A neutral missing silicon atom (v(Si)) in ordered Ge₀.₈Si₀.₂ (space group I4₁/amd, no. 141) (simulation box of 50 atoms) was studied in PBEsol, where its calculated HOMO-LUMO energy gap ΔEHL equals 0.000 eV. A neutral missing oxygen atom (v(O)) (site 2 of 2) in AgSbO₃ (space group C2/m, no. 12) (vs. pure elements, 30 atoms/cell) was studied in SCAN+rVV10 (remark: doubtful: it includes the strain energy of another functional's geometry), where its ΔEf equals 3.47 eV. Ag₃Te₂(0 0 1) (space group P-42₁m, no. 113) (thickness t = 15.4 Å) was studied in PBEsol, where its surface energy per unit area equals 0.30 J m-2. Within PBEsol, La2AlGaO6 (space group P21/c) is found to have an average distance between Ga and its 6 nearest neighbours of 1.972 angstrom and an average distance between Al and its 6 nearest neighbours of 1.902 angstrom. Within r²SCANh, Zn₃PBrI₂ (space group Pm, no. 6) is found to have a calculated widest band gap in the vicinity of the Fermi level of 2.722 eV and a calculated HOMO-LUMO energy gap ΔEHL of 2.722 eV. Within r2SCAN, IrCo₂(0 0 1) (space group C2/m, no. 12) (thickness t = 11.6 Å) (remark: doubtful) is found to have a work function of 5.14 eV. Within PBEsol, a neutral missing selenium atom (v(Se)) in LiCuIn₂Se₄ (space group I-42m, no. 121) (vs. pure elements, 32 atoms/cell) is found to have a ΔEf of 2.35 eV. Within PBEsol+D3(BJ), the (10-10) surface of Cs3F2Cl (space group P-3m1) (3.8 Å film) is found to have a VBM depth below vacuum of 4.56 eV. A neutral N vacancy (next to 1 Hf and 5 Zr) in HfZr4MoN6 (space group Pm) (24-atom cell) was studied in PBEsol, where its electronic DOS in a window of about ±0.4 eV centered on the Fermi energy equals 0.396 states/eV per atom. Substitutional phosphorus on the carbon site (P(C)) (site 4 of 4) in GeSi₃C₃Sn (space group C2, no. 5) (sublattice concentration 1/12) was studied in LDA (remark: doubtful: it includes the strain energy of another functional's geometry), where its energy of substitution equals -0.81 eV. Within r2SCAN, Ti₃MoRh₂(10-10) (space group P-3m1, no. 164) (thickness t = 3.8 Å) is found to have an electronic DOS in a window of about ±0.2 eV centered on the Fermi energy of 0.935 states/eV per atom. Within PBEsol, ordered Sr₀.₇₅Ca₀.₂₅S (space group Cmmm, no. 65) is found to have a bulk modulus B of 55 GPa. Within PBEsol, V₂IrC(11-20) (space group R3m, no. 160) (thickness t = 5.6 Å) is found to have a surface energy per unit area of 3.53 J m-2. Within PBEsol, Fe₂Co₅Ni₂Si(1 1 0) (space group P4/mmm, no. 123) (thickness t = 3.5 Å) is found to have an avg. NN distance rNN of 2.288 angstrom, an extent of the slab's atomic coordinates along the surface normal of 2.501 angstrom and a shortest interatomic distance of 2.225 angstrom. Within PBEsol+D3(BJ), a neutral strontium antisite on the barium site (Sr(Ba)) (site 2 of 2) in ordered Ba₀.₈Sr₀.₂Te (space group R-3m, no. 166) (vs. pure elements, 30 atoms/cell) (remark: doubtful: it includes the strain energy of another functional's geometry) is found to have a ΔEf of 0.33 eV. Substitutional indium on the tin site (In(Sn)) in cubic WSnO₄ (sublattice concentration 1/4) was studied in r2SCAN, where its unit cell dimension a equals 7.308 angstrom, its average distance from the dopant site to its 3 nearest neighbors equals 2.211 angstrom and its change in average atomic volume equals -1.672 %. Within r2SCAN, substitutional arsenic on the tellurium site (As(Te)) (site 3 of 3) in Cu₂SiTe₃ (space group Cc, no. 9) (sublattice concentration 1/18) is found to have a calculated widest band gap in the vicinity of the Fermi level of 0.372 eV and a calculated HOMO-LUMO energy gap ΔEHL of 0.000 eV. Substitutional iron on the cobalt site (Fe(Co)) (6-fold site) in Zr₄Co₇Ge₆ (space group Im-3m, no. 229) (sublattice concentration 1/14) was studied in r2SCAN, where its unit cell dimension a equals 7.821 angstrom, its average distance from the dopant site to its 6 nearest neighbors equals 2.499 angstrom and its change in average atomic volume equals -0.165 %. Substitutional nickel on the lithium site (Ni(Li)) (site 1 of 3) in Li₅ReO₆ (space group C2/m, no. 12) (sublattice concentration 1/20) was studied in HSE06, where its calculated widest band gap in the vicinity of the Fermi level equals 2.009 eV, its calculated HOMO-LUMO energy gap ΔEHL equals 0.232 eV, its net magnetic moment of the simulation cell (spin only) equals 1 μB and its maximum atom-resolved spin moment equals 1.703 μB. Ag₂V₃S₆Se (space group P-62m, no. 189) was studied in r2SCAN, where its average volume per atom equals 17.2 A^3/atom. Rb₂CaSn₂Se₄(1 0 0) (space group C2/m, no. 12) (thickness t = 7.7 Å) was studied in PBEsol, where its electron affinity (EA) equals 3.13 eV. AgTeI(0 1 0) (space group C2/m, no. 12) (thickness t = 4.2 Å) was studied in HSE06, where its calculated direct band gap equals 0.955 eV. Within PET-MAD-S 1.6 (machine-learned potential), Hf2CSe (space group P63/mmc) is found to have an isotropic shear modulus μ (Hill approximation) of 120.6 GPa, a Young's modulus (Voigt–Reuss–Hill average) of 287.0 GPa, a stiffness matrix element C11 of 294.1 GPa, a stiffness matrix element C12 of 69.44 GPa, a stiffness matrix element C13 of 84.69 GPa and a stiffness matrix element C33 of 324.0 GPa. A neutral missing potassium atom (v(K)) (12-fold site) in K₃NiO₂ (space group P4₂/mnm, no. 136) (vs. pure elements, 24 atoms/cell) was studied in PBEsol, where its ΔEf equals 0.34 eV.